According to r²SCAN, Y3Mg3Pt2Al (P-62m) has an imaginary part of the interband dielectric function at 0.5 eV of 88, an imaginary part of the interband dielectric function at 0.75 eV of 43, an imaginary part of the interband dielectric function at 1 eV of 31, an imaginary part of the interband dielectric function at 1.25 eV of 25, an imaginary part of the interband dielectric function at 1.5 eV of 26 and an imaginary part of the interband dielectric function at 2 eV of 17.
At the r²SCAN level, Cu3 La2 Rh1 (Pmm2) shows a L* (CIELAB colour) of 79, a CIE 1976 a* coordinate of 0.00, a b* (CIELAB color) of 3 and a colour coordinate C* (CIELAB) of 3.
According to r²SCAN+U, KGeWO5 (C2/c) has an average QTAIM atomic volume of K of 17.2 Å3, an average QTAIM atomic volume of Ge of 8.0 Å3, an average QTAIM atomic volume of W of 9.8 Å3 and an average QTAIM atomic volume of O of 14.8 Å3.
At the r²SCAN level, Ag3 Ga1 Zn2 (Cmcm) shows a Ga 4p orbital occupancy per atom of 3.1 and an occupied Ga 4p band centre relative to E_F of -3.65 eV.